Calculated properties

rhombohedral VCaO2 (R-3m, no. 166), temperature: 300 | HSE (remark: without scattering by spins) | largest principal value of the lattice thermal conductivity tensor at 300 K (HSE06, phonon BTE): 29.78 W m-1 K-1 | mean phonon thermal conductivity κph at 300 K for isotopically pure material (Boltzmann transport, HSE06): 28.43 W m-1 K-1 | a-axis lattice thermal conductivity at 300 K (BTE, HSE06): 29.78 W m-1 K-1 | phononic thermal conductivity κph parallel to the crystallographic b axis at 300 K from the BTE at the HSE06 level: 29.78 W m-1 K-1 | phonon thermal conductivity along c at 300 K from Boltzmann transport calculations with the HSE06 hybrid functional: 23.81 W m-1 K-1
SrBi2O6 (P-31m) | HSE | largest principal value of the lattice thermal conductivity tensor at 300 K (HSE06, phonon BTE): 7.70 W m-1 K-1
CuAu-ordered GaAlAs2 (P-4m2) | HSE | largest principal value of the lattice thermal conductivity tensor at 300 K (HSE06, phonon BTE): 44.95 W m-1 K-1
orthorhombic Ca2Si (Pnma) | HSE | largest principal value of the lattice thermal conductivity tensor at 300 K (HSE06, phonon BTE): 2.51 W m-1 K-1
tetragonal AlHg2CuS4 (I-4, no. 82) | HSE | largest principal value of the lattice thermal conductivity tensor at 300 K (HSE06, phonon BTE): 1.36 W m-1 K-1
chalcopyrite silver aluminium selenide (I-42d, no. 122) | HSE | largest principal value of the lattice thermal conductivity tensor at 300 K (HSE06, phonon BTE): 1.23 W m-1 K-1
zircon-type NbBO4, temperature: 300 | HSE | largest principal value of the lattice thermal conductivity tensor at 300 K (HSE06, phonon BTE): 49.72 W m-1 K-1 | mean phonon thermal conductivity κph at 300 K for isotopically pure material (Boltzmann transport, HSE06): 40.81 W m-1 K-1 | fraction of the scattering of heat-carrying phonons arising from four-phonon (4ph) processes in an HSE06 Boltzmann transport calculation at 300 K: 2.3 % | Λ at κ_cum/κL = 0.5 (HSE06 phonon BTE, 300 K): 109.2 nm | a-axis lattice thermal conductivity at 300 K (BTE, HSE06): 36.07 W m-1 K-1 | phononic thermal conductivity κph parallel to the crystallographic b axis at 300 K from the BTE at the HSE06 level: 36.07 W m-1 K-1
tetragonal WSc2O6 (P42/mnm, no. 136), temperature: 300 | HSE | largest principal value of the lattice thermal conductivity tensor at 300 K (HSE06, phonon BTE): 10.06 W m-1 K-1 | mean phonon thermal conductivity κph at 300 K for isotopically pure material (Boltzmann transport, HSE06): 9.86 W m-1 K-1 | fraction of the scattering of heat-carrying phonons arising from four-phonon (4ph) processes in an HSE06 Boltzmann transport calculation at 300 K: 6.5 % | Λ at κ_cum/κL = 0.5 (HSE06 phonon BTE, 300 K): 54.0 nm | a-axis lattice thermal conductivity at 300 K (BTE, HSE06): 10.06 W m-1 K-1 | phononic thermal conductivity κph parallel to the crystallographic b axis at 300 K from the BTE at the HSE06 level: 10.06 W m-1 K-1
orthorhombic Ti2SrO5 (Pmmn, no. 59), temperature: 300 | HSE | largest principal value of the lattice thermal conductivity tensor at 300 K (HSE06, phonon BTE): 9.34 W m-1 K-1 | mean phonon thermal conductivity κph at 300 K for isotopically pure material (Boltzmann transport, HSE06): 6.29 W m-1 K-1 | fraction of the scattering of heat-carrying phonons arising from four-phonon (4ph) processes in an HSE06 Boltzmann transport calculation at 300 K: 5.0 % | Λ at κ_cum/κL = 0.5 (HSE06 phonon BTE, 300 K): 18.0 nm | a-axis lattice thermal conductivity at 300 K (BTE, HSE06): 9.34 W m-1 K-1 | phononic thermal conductivity κph parallel to the crystallographic b axis at 300 K from the BTE at the HSE06 level: 5.39 W m-1 K-1
Li4MnGeO6 (C2), temperature: 300 | HSE (remark: without scattering by spins) | largest principal value of the lattice thermal conductivity tensor at 300 K (HSE06, phonon BTE): 7.73 W m-1 K-1 | mean phonon thermal conductivity κph at 300 K for isotopically pure material (Boltzmann transport, HSE06): 6.61 W m-1 K-1 | a-axis lattice thermal conductivity at 300 K (BTE, HSE06): 7.71 W m-1 K-1 | phononic thermal conductivity κph parallel to the crystallographic b axis at 300 K from the BTE at the HSE06 level: 7.16 W m-1 K-1 | phonon thermal conductivity along c at 300 K from Boltzmann transport calculations with the HSE06 hybrid functional: 4.95 W m-1 K-1
orthorhombic MgSiN2 (Pna21) | HSE | largest principal value of the lattice thermal conductivity tensor at 300 K (HSE06, phonon BTE): 61.08 W m-1 K-1
Cd4ZnS5 (R3m) | HSE | largest principal value of the lattice thermal conductivity tensor at 300 K (HSE06, phonon BTE): 9.95 W m-1 K-1